First-principles data

| Compound | Case | Theory | Remark | E<sub>b</sub>(F) referenced to F interstitial 5.4 Å inside a-SiO<sub>2</sub>, bound > 0, E<sub>F</sub> = E<sub>V</sub> of a-InGaZnO<sub>4</sub> [eV] | E<sub>b</sub> (positive if bound) vs. interstitial F 5.4 Å into amorphous SiO<sub>2</sub>, E<sub>F</sub> at mid-gap of amorphous InGaZnO<sub>4</sub> [eV] | Fluorine binding energy with respect to interstitial F 5.4 Å into amorphous SiO<sub>2</sub> (positive = bound), Fermi level at the conduction-band minimum of amorphous InGaZnO<sub>4</sub> [eV] |
|---|---|---|---|---|---|---|
| near-interfacial V_O defect with one F atom added, a-SiO<sub>2</sub> on a-InGaZnO<sub>4</sub>, model #2 | a-SiO<sub>2</sub> side of interface 1, d = 0.4 Å | HSE06 hybrid DFT | one site in one model; includes a wider rearrangement of the stack; not checked against measurements | 3.68 | 5.00 | 3.50 |